Computed values

crystal	case	theory	remark	result
diffusive transport of oxygen along the Σ3[1-10](112) symmetric tilt GB in rhodium (fcc)	-	DFT-PBEsol	the same calculation in r2SCAN missed its lab check	activation energy for migration of interstitial O along [1-10] 0.45 eV; activation energy for migration of interstitial O along [11-1] 1.58 eV
free pair of neutral magnesium and osmium atoms	lowest electronic state found, relative to the separate atoms	scalar-relativistic MP2	not checked against measurements; lacks spin-orbit coupling, which matters here	interaction energy ΔE_int at 1 Å 108.6 eV; interaction energy ΔE_int at 1.1 Å 69.33 eV; interaction energy ΔE_int at 1.2 Å 44.71 eV; interaction energy ΔE_int at 1.3 Å 29.45 eV; interaction energy ΔE_int at 1.4 Å 20.03 eV; interaction energy ΔE_int at 1.5 Å 13.41 eV
hydroxylated monoclinic ZrO2(-111) facet bearing 4.5 bridging OH groups per square nanometer	MoCl5 adsorbed on a full inhibitor layer of butanethiol (bound by BuSH + OH* → C4H9S* + H2O; 3.0 per nm²), 1.33 nm² cell	optB88-vdW//r2SCAN+rVV10	not checked against measurements	molecular adsorption energy, E(surface + molecule) − E(surface) − E(molecule) -2.39 eV
an adatom of S on free-standing monolayer 1T-PtS2	-	dielectric-dependent range-separated hybrid r2SCAN	such values missed their lab check	ε(+/0) − Ev 0.26 eV; Ec − ε(+/0) 2.90 eV; position of the +1/0 defect transition level relative to E_vac -7.01 eV